## BaAg6F12 [R-3m]
r²SCAN results
volume: 14.6 Å³/atom